First-principles data

With rev-vdW-DF2, we obtain for NbBr3/NbSi2(10-12) (Si-terminated) (remark: the surface itself rearranges) a shortest Nb–Si bond length between adsorbate and surface of 2.59 Å, a shortest bond between an Nb atom of the adsorbate and an Nb atom of the surface of 2.98 Å, a shortest Br–Nb bond length between adsorbate and surface of 2.72 Å and a longest niobium-bromine bond length in the adsorbate of 2.67 Å.